compound & symmetry & functional & result \\
\hline
Mg$_6$Se$_5$S & #12 & r2SCAN+rVV10 & MFP below which phonons contribute 50% of κ$_{lat}$ at 300 K (r²SCAN, BTE) 39.2 nm; Γ$_{4ph}$/Γ$_{total}$ of heat-carrying phonons at 300 K (r2SCAN, BTE) 10.1 % \\
InAsS$_4$ & #10 & r2SCAN+rVV10 & MFP below which phonons contribute 50% of κ$_{lat}$ at 300 K (r²SCAN, BTE) 34.2 nm; Γ$_{4ph}$/Γ$_{total}$ of heat-carrying phonons at 300 K (r2SCAN, BTE) 5.8 % \\
Y2AuTe & Cmcm & r2SCAN+rVV10 & MFP below which phonons contribute 50% of κ$_{lat}$ at 300 K (r²SCAN, BTE) 15.5 nm; Γ$_{4ph}$/Γ$_{total}$ of heat-carrying phonons at 300 K (r2SCAN, BTE) 10.4 % \\
Cu2HgSiS4 & Pmn21 & r2SCAN & MFP below which phonons contribute 50% of κ$_{lat}$ at 300 K (r²SCAN, BTE) 93.2 nm; average lattice thermal conductivity κ$_L$ at 300 K without isotope scattering (Boltzmann transport equation, r2SCAN) 1.42 W/m·K; Γ$_{4ph}$/Γ$_{total}$ of heat-carrying phonons at 300 K (r2SCAN, BTE) 25.0 % \\
WSn$_2$O$_5$ & #14 & r2SCAN+rVV10 & MFP below which phonons contribute 50% of κ$_{lat}$ at 300 K (r²SCAN, BTE) 15.5 nm; Γ$_{4ph}$/Γ$_{total}$ of heat-carrying phonons at 300 K (r2SCAN, BTE) 12.1 % \\
NiSnBr6 & P-31c & r2SCAN+rVV10 & MFP below which phonons contribute 50% of κ$_{lat}$ at 300 K (r²SCAN, BTE) 26.7 nm; Γ$_{4ph}$/Γ$_{total}$ of heat-carrying phonons at 300 K (r2SCAN, BTE) 7.6 % \\
Al$_2$Ca$_6$O & #12 & r2SCAN & MFP below which phonons contribute 50% of κ$_{lat}$ at 300 K (r²SCAN, BTE) 6.0 nm; Γ$_{4ph}$/Γ$_{total}$ of heat-carrying phonons at 300 K (r2SCAN, BTE) 14.8 % \\
SnHgCu$_2$Se$_3$S & #8 & r2SCAN+rVV10 & MFP below which phonons contribute 50% of κ$_{lat}$ at 300 K (r²SCAN, BTE) 53.2 nm; Γ$_{4ph}$/Γ$_{total}$ of heat-carrying phonons at 300 K (r2SCAN, BTE) 27.5 % \\